- Li2TiAg2 (No. 129): DFT-r2SCAN ΔHf -0.10 eV per atom